Computed values

crystal, space group, system, functional, remark, result
fluorinated (001)-oriented m-HfO₂ slab with 7.6 bridge-bonded F atoms per nm², -, "C atom (bonded to H and 2 C) of intact adsorbed acetylacetone (enol), adsorbed at a surface density of 0.95 × 10¹⁴ per cm²", r²SCAN on r²SCAN+rVV10 geometries, "one of several forms of this termination; the surface is metastable, as it has a lower form", Bader effective charge of carbon in the ground state 0.24 e; atoms-in-molecules (AIM) charge on C with the core vacancy present and its charge counted -1.27 e; Bader electrons gained by the adsorbate upon core-hole creation (overestimates the charge transfer) 0.10
Mo3Al, Pm-3n, "interstitial C, most stable site, C next to 4 Mo and 2 Al, C taken from CH4 with release of H2", PBEsol on rescaled r²SCAN geometries, not checked against measurements, solution energy without ZPE correction 3.84 eV; dissolution energy with r2SCAN zero-point correction 3.29 eV
(101̄0) face of AlN whose topmost Al atoms each carry one OH and whose topmost N atoms each carry one H, -, "band of the Al-O stretch of OH bonded to Al (mixed with the motion of the slab's own bonds; one mode per cell) at the reacting site after the step O-H* + Hf(NMe2)4 → O-Hf(NMe2)3* + HNMe2, supercell cross-section 0.9 nm²", r²SCAN+rVV10, not checked against measurements; noisy force constants; the product may have lower forms, out-of-plane IR intensity per cell 9.4 km/mol
an extra O atom in amorphous Ru46W28N26, -, "mean over cells, no tunneling", PBEsol + harmonic transition-state theory on rescaled r²SCAN geometries and vibrations, "not checked against measurements; the glass itself settled at a site, which makes this unsure; a most stable site has a host atom moved to another place, and a lower one may have been missed; leaves out a cell with no converged saddle; for H in metallic glasses such barriers are mostly above the measured ones; a learned potential made the glass; may be off by several orders of magnitude", common logarithm of the diffusion coefficient D (m² s⁻¹) at 25 °C -44.7; common logarithm of the diffusion coefficient D (m² s⁻¹) at 100 °C -37.0; common logarithm of the diffusion coefficient D (m² s⁻¹) at 400 °C -23.5
beta-Ga₂O₃, C2/m, "Si-Zn pair (Si_Ga–Zn_Ga), charge 0, on the Ga site with 4 O at 1.84 to 1.87 Å, atom: Zn with 4 O at 1.90 to 1.99 Å, part of the defect", r2SCAN meta-GGA, -, ground-state partial charge on zinc from Bader analysis 1.32 e
gaseous SrO, -, name: strontium monoxide, binary-encounter-Bethe (BEB) theory on Hartree-Fock orbitals with an ωB97M-V threshold, not checked against measurements, Maxwellian electron-impact ionization rate coefficient at T_e = 3 eV 1e-14 m³/s
O at the Σ17 (530)[001] symmetric tilt grain boundary in bcc W, -, one solute atom per 0.88 nm², r2SCAN meta-GGA, only its sign was checked against measurements, "Rice-Wang ΔW_sep per solute, no solute migration to a better surface site after cleavage (< 0 embrittling) -2.35 eV; solute-induced change in work of separation, without solute migration to a more stable surface site -0.43 J m-2"
non-crystalline In–Ga–Zn oxide with [In]:[Ga]:[Zn] = 1:4:1, -, "Ga atom (bonded to 5 O; 2.42 Å from the defect) at interstitial H (charge +1; as a hydroxyl; nearest metals Ga at 2.4 Å, Ga at 2.4 Å, Ga at 2.8 Å, Zn at 2.9 Å and Ga at 3.0 Å)", LAK on r²SCAN geometries, such values missed their lab check; a learned potential made the glass, ⁷¹Ga QCC (C_Q) -17.6 MHz
cubic Ta, Im3̄m, "Ta-site Si at an edge dislocation with b ∥ ⟨100⟩, ⟨100⟩(011) slip system, dislocation line along ⟨011⟩, one defect every 9.3 Å along the dislocation", DFT (PBEsol), -, "nearest-neighbor distance of Si in the bulk 2.82 angstrom; net charge on the silicon atom from Löwdin population analysis, in the bulk -0.32 e"
complex formation step NH₃ + [Rh(NH₃)(H₂O)₅]³⁺ ⇌ [Rh(NH₃)₂(H₂O)₄]³⁺ + H₂O in aqueous medium, -, -, ωB97M-V/SMD//B3LYP-D4 with no outer waters, this method missed its lab check; the method's mean absolute error on like measurements is 9.3 log units, base-10 logarithm of the binding constant K at 25 °C 14.3; Δ_rG⦵(25 °C) -81.6 kJ/mol
HfZrO4, Pc, "F on O's site next to Y on Hf's site, polar orthorhombic phase, Hf and Zr in alternate (001) planes, charge -2, on the O site with 2 Zr at 2.04 to 2.16 Å and 1 Hf at 2.13 Å, atom: Y with 7 O at 2.15 to 2.56 Å and 1 F at 2.35 Å, part of the defect", r²SCAN ΔSCF, "such values missed their lab check, which had only other elements", initial-state Y 3d binding-energy shift with respect to the Y_Hf defect with charge -1 0.16 eV
perovskite cell of 8 SrZrO₃ units with co-substitution of 1 Zr by In and 1 O by F, -, "zero-stress geometry in P1, lowest-energy atomic arrangement found, axes chosen so that a_pc ≤ b_pc ≤ c_pc", r²SCAN+rVV10, not checked against measurements; includes local shifts around the defects, "average Zr polar off-centering along a 0.002 angstrom; mean polar off-centring of zirconium along the b axis 0.006 angstrom; mean Zr polar displacement along the c axis 0.020 angstrom; ionic polarisation (point-charge model, formal valences) 1.5 μC/cm2"
GaSe monolayer on a polar CuBiP₂Se₆ monolayer, -, "√3×√3 overlayer rotated by 30° on a 1×1 polar layer strained to match it, the polar layer's out-of-plane polarization pointing away from GaSe, which sits on the face lacking Cu", HSE06-D3(BJ) on r²SCAN+rVV10 geometries, not checked against measurements, electrostatic potential step ΔV (upper minus lower vacuum) -0.309 V
polar orthorhombic (Pca21) ZrO₂ with Er on 6.25% of the cation sites and compensating vacancies on 1.56% of the O sites, -, "film orientation (111), biaxial strain +2%, one Zr₃₀Er₂O₆₃ SQS, switching path: uniform, via tetragonal", r²SCAN+rVV10, this method missed its lab check; real films switch at far lower fields, "intrinsic E_c from the steepest slope of the path (forward) 6.1 MV/cm; theoretical intrinsic coercivity from the steepest slope of the polarization-reversal path, backward 4.2 MV/cm"
the aqueous cleavage of the Si-N bond of Si(NH2)2(OH)-N(SiH3)2 (a cluster model of silicon nitride) by OH⁻ with N(CH3)4⁺, -, "3 further explicit waters, etchant at 1 mol/L, its parts already together, associative path", r²SCAN-D4/SMD//B3LYP-D4, this method missed its lab check; ωB97M-V's Si-N barriers are far below those from measured etch rates, "free energy of activation ΔG_act (25 °C, max. rise from reactants or any prior minimum) 61.7 kJ/mol; log₁₀(k_TST/s⁻¹) per bond (25 °C, [preassociated etchant] = 1 M) 2.0"
Pt2Al3, P-3m1, "free-standing 0.52 nm thick (0001) film, 5 atomic layers, both faces Al-terminated and cut 0.97 Å above the next Pt layer", r2SCAN meta-GGA, -, "electronic density of states at the Fermi energy, N(E_F) 0.307 states/(eV atom)"
amorphous GaZnO_x (Ga/Zn = 5/1), -, "O atom (of a hydroxyl; neighbours Ga at 2.02 Å (which has 5 O), Ga at 2.04 Å (5 O); H at 0.967 Å; 0.97 Å from the defect) at interstitial H (charge -1; as a hydroxyl; nearest metals Ga at 2.4 Å, Ga at 2.5 Å, Ga at 2.9 Å, Ga at 3.0 Å and Ga at 3.2 Å)", HSE06 ΔSCF on r²SCAN geometries, "a learned potential made the glass; metals trap two of the electrons; includes a lasting rearrangement of the glass; without the cell's charged background, about 0.2 eV higher per unit of positive charge", O 1s binding energy relative to the average for oxygen in the defect-free film 0.40 eV
subsurface F_i at the Al-terminated γ-TiAl(110) surface, -, "indices of the four-atom cell, the most weakly bound atom of an adsorbed layer of 10.2 F atoms/nm² (7 per cell), with the others left on the surface, most stable site 2.15 to 5 Å deep", rev-vdW-DF2, -, "lowest of the three F normal-mode frequencies in a rigid host 282 cm^-1; F vibrational frequency (second highest of three modes, frozen lattice) 347 cm^-1; F vibrational frequency (highest of three modes, frozen lattice) 385 cm^-1"
"(0001) surface of ruthenium, initially bare, with 7.9 chlorine atoms added per square nanometer", -, "recoil ejection of RuCl from the surface, kick along the outward normal to the group fragment of 1 Ru and 1 Cl as a whole with ligands that it shared with its neighbours, which has 9 Ru-Ru, 2 Ru-Cl and 2 Cl-Ru bonds to the surface and whose Ru lies 2.09 Å below the highest atom, 0.76 nm² cell at 0 K, one trajectory after a recoil of 10.08 eV", r²SCAN molecular dynamics, -, increase in potential energy at t = 129.54 fs 5.96 eV; increase in potential energy at t = 154.46 fs 6.12 eV; increase in potential energy at t = 183.98 fs 7.13 eV; increase in potential energy at t = 218.86 fs 7.74 eV; increase in potential energy at t = 263.52 fs 7.89 eV
"one W atom on free-standing monolayer 1H-MoS2 with one S vacancy in the upper face, at 6% biaxial tension", -, -, r²SCAN+rVV10, not checked against measurements; assumes that the spin changes freely, "through-layer migration barrier for an atom landing on the upper face, relative to its landing site 1.09 eV; penetration barrier from below, relative to the landing site 1.09 eV"
"P42/nmc HfO₂ containing 12.5 cation% La, 6.25 cation% Si and compensating vacancies on 3.12% of O sites", -, "0 GPa, Hf₂₆La₄Si₂O₆₂ quasirandom supercell, single configuration", r²SCAN+rVV10, "the tetragonal cell is distorted, and is tetragonal only on average", ECN(O) 3.1; average length of bonds to O 2.094 angstrom
Mo3Si, Pm-3n, "interstitial P, under 1 bar each of PH3 and H2, if no compound forms", PBEsol on rescaled r²SCAN geometries, not checked against measurements, log10 of the phosphorus solubility (atoms per host atom) at 100 °C -67.6; log10 of the phosphorus solubility (atoms per host atom) at 400 °C -36.8; log10 of the phosphorus solubility (atoms per host atom) at 800 °C -22.4
m-HfO₂(001)/a-SiO₂ heterostructure, -, O atom (bonded to 2 Si at 1.63 Å and 1 Hf at 2.79 Å; 4.2 Å from the defect's centre; 1.7 Å into the amorphous SiO2 from the interface) at an O vacancy (charge +2; 0.6 Å into the amorphous SiO2 from the interface) in a stack, HSE06 ΔSCF, atoms' shifts narrowly missed their lab check; one small model of the interface, O 1s core-level shift (CLS) referenced to the same atom in the defect-free cell 2.47 eV
TeH⁺ + NiPr₂ + 2e⁻ channel in electron ionization of gas-phase TeH(NiPr₂), -, -, CCSD(T)//ωB97X-D3(BJ), not checked against measurements, thermochemical threshold at 0 K 10.63 eV